Formula & Space group & Case & Functional & Remark & Result \\
\hline
rhombohedral Ni2Cu3 & R-3m, No. 166 & - & DFT-PBE & - & mean atomic volume 11.4 Å³ per atom \\
cubic Ti2MnOs & Fm-3m, No. 225 & - & DFT-r2SCAN & doubtful & net spin moment 0.18 μ_B/atom \\
cubic VRuSi (110) surface & F-43m, No. 216 & 10.0 Å slab & PET-OMat-S (machine-learned potential) & - & γ_surf 1.76 J/m² \\
tetragonal ordered SrSe0.5S0.5 & P4/mmm, No. 123 & - & DFT-PBEsol & - & ρ 4.200 g cm⁻³; average nearest-neighbor distance 3.047 Å; mean interatomic distance between selenium and its 6 nearest neighbouring atoms 3.047 Å; mean interatomic distance between sulfur and its 6 nearest neighbouring atoms 3.047 Å \\